| Formula | Symmetry | Functional | Result |
|---|---|---|---|
| Ca3Rh2(SeO3)6 | R-3c | r2SCAN | number of electrons in occupied 4d states per Rh atom 7.3; occupied Rh 4d band center relative to the valence band maximum -2.05 eV; number of electrons in occupied 4p states per Se atom 2.1; occupied Se 4p band center relative to the valence band maximum -5.77 eV; number of electrons in occupied 2p states per O atom 4.9; occupied O 2p band center relative to the valence band maximum -3.79 eV |
| Rb3GaPb4 | Pmmn | r2SCAN | number of electrons in occupied 4p states per Rb atom 6.0; occupied Rb 4p band centre relative to E_F -13.09 eV; number of electrons in occupied 4s states per Ga atom 1.2; occupied Ga 4s band centre relative to E_F -6.13 eV; number of electrons in occupied 4p states per Ga atom 2.2; occupied Ga 4p band centre relative to E_F -2.88 eV |
| C6H6N4NiS2 | P212121 | r2SCAN+rVV10 | number of electrons in occupied 1s states per H atom 0.6; occupied H 1s band center relative to the valence band maximum -6.27 eV; number of electrons in occupied 3p states per S atom 4.3; occupied S 3p band center relative to the valence band maximum -2.23 eV |
| C8H10FeO4 | P-1 | r2SCAN+rVV10 | number of electrons in occupied 3d states per Fe atom 6.1; occupied Fe 3d band center relative to the valence band maximum -3.71 eV; number of electrons in occupied 1s states per H atom 0.7; occupied H 1s band center relative to the valence band maximum -6.45 eV; number of electrons in occupied 2p states per C atom 2.5; occupied C 2p band center relative to the valence band maximum -6.63 eV |
| La3Zn2Ge | P-3m1 | r2SCAN | number of electrons in occupied 4s states per Ge atom 1.4; occupied Ge 4s band centre relative to E_F -7.99 eV; number of electrons in occupied 4p states per Ge atom 2.9; occupied Ge 4p band centre relative to E_F -1.74 eV |
| Ba2Zn4GaAl3 | P-4m2 | r2SCAN | number of electrons in occupied 4p states per Ga atom 2.8; occupied Ga 4p band centre relative to E_F -2.42 eV; number of electrons in occupied 3p states per Al atom 3.0; occupied Al 3p band centre relative to E_F -2.10 eV |
| K2Be(SO4)2·2H2O | P21/c | r2SCAN | number of electrons in occupied 2p states per O atom 4.9; occupied O 2p band center relative to the valence band maximum -3.08 eV |
| tetragonal Ba2YCu3O6 | - | r2SCAN | number of electrons in occupied 5p states per Ba atom 5.9; occupied Ba 5p band center relative to the valence band maximum -11.85 eV; number of electrons in occupied 4d states per Y atom 1.2; occupied Y 4d band center relative to the valence band maximum -4.14 eV; number of electrons in occupied 3d states per Cu atom 9.3; occupied Cu 3d band center relative to the valence band maximum -2.56 eV |
| C12H26Br2CaN6O8 | P-1 | r2SCAN+rVV10 | number of electrons in occupied 1s states per H atom 0.5; occupied H 1s band center relative to the valence band maximum -6.84 eV; number of electrons in occupied 4p states per Br atom 5.7; occupied Br 4p band center relative to the valence band maximum -0.98 eV |
| SrMo4O12 | Im-3m | r2SCAN+U | number of electrons in occupied 4d states per Mo atom 3.4; occupied Mo 4d band centre relative to E_F -5.52 eV; number of electrons in occupied 2p states per O atom 4.8; occupied O 2p band centre relative to E_F -4.27 eV |
| Pd8Sn2Te | I4/mmm | r2SCAN | number of electrons in occupied 5s states per Te atom 1.7; occupied Te 5s band centre relative to E_F -12.94 eV; number of electrons in occupied 5p states per Te atom 4.0; occupied Te 5p band centre relative to E_F -4.95 eV |
| VFeNiGa | F-43m | r2SCAN | number of electrons in occupied 4s states per Ga atom 1.2; occupied Ga 4s band centre relative to E_F -7.95 eV; number of electrons in occupied 4p states per Ga atom 2.8; occupied Ga 4p band centre relative to E_F -3.86 eV |
| CsRbGa2As2O7 | Imm2 | r2SCAN | number of electrons in occupied 5p states per Cs atom 5.9; occupied Cs 5p band center relative to the valence band maximum -6.98 eV; number of electrons in occupied 4p states per Rb atom 6.0; occupied Rb 4p band center relative to the valence band maximum -9.61 eV; number of electrons in occupied 4s states per Ga atom 0.5; occupied Ga 4s band center relative to the valence band maximum -6.17 eV |
| Tl2CeSb2Se6 | C2/m | r2SCAN+rVV10 | number of electrons in occupied 5s states per Sb atom 1.9; occupied Sb 5s band center relative to the valence band maximum -7.99 eV; number of electrons in occupied 5p states per Sb atom 2.4; number of electrons in occupied 4p states per Se atom 4.5; occupied Se 4p band center relative to the valence band maximum -2.18 eV |
| Bi4GeS7 | P-3m1 | r2SCAN+rVV10 | number of electrons in occupied 3p states per S atom 4.6; occupied S 3p band center relative to the valence band maximum -2.56 eV |
| Cu4ZrTe4 | I-42m | r2SCAN+rVV10 | number of electrons in occupied 5p states per Te atom 4.6; occupied Te 5p band center relative to the valence band maximum -3.16 eV |